HSE06 predicts that the C–C complex (C_N–C_N) in Si2N2O (Cmc2_1) (charge +1, spin 1/2, about C1 symmetry) (remark: this charge is never the stable one) has a summed spin population Σρ(C) of 0.81 electrons, a summed spin population Σρ(N) of 0.06 electrons, a summed spin population Σρ(O) of 0.08 electrons and a summed spin population Σρ(Si) of 0.04 electrons.